First-principles data

formula & symmetry & system & method & remark & result \\
\hline
CuBa$_{2}$TeO$_{6}$ & C2/m, no. 12 & - & DFT-HSE06 & doubtful & calculated widest gap near the Fermi level 2.845 eV \\
CuSbSe & P213 & Mn substituting for Cu, 12.5% Mn & DFT-PBEsol & - & lattice constant a 6.201 Å; mean distance from the doped site to its 6 nearest neighbours 2.502 Å; change in volume per atom -0.755 % \\
SrCa$_{8}$Bi$_{6}$ & R$\bar{3}$ & - & DFT-HSE06 & - & mean electron effective mass 0.11 m_e \\
Ta4CuGa & P4/mcc & Nb substituting for Ta, 1 in 16 & GAM & - & substitution energy 0.03 eV \\
Ru$_{2}$NiAg & Cmmm & In substitutional on Ag (InAg), 1 in 9 & DFT-HSE06 & - & substitution energy -1.17 eV \\
ZrPtPd$_{2}$ & Cmcm & - & DFT-HSE06 & doubtful: it includes the strain energy of another functional's geometry & formation energy -1.08 eV/atom \\
Ti$_{4}$InSnC$_{2}$ & P$\bar{6}$m2 & Zn substitutional on In (ZnIn), 1 in 4 & mTASK & - & density of states within about 0.4 eV of the Fermi level 0.346 states/eV per atom \\
Au$_{4}$CuInSn$_{6}$ & R3 & Pt substitutional on Au (PtAu) (site 1 of 4), 1 in 8 & r2SCAN+SOC & - & density of states within about 0.4 eV of the Fermi level 0.366 states/eV per atom \\